Simulation summary

RPBE at r²SCAN's lattice gives the Sb_Si-C_i complex in diamond cubic Si (Fd-3m, No. 227) (charge state 0, Cs symmetry) a mean distance from C to 3 Si neighbours (for the defect's C, 64-site cell, one k-point) of 1.784 Å.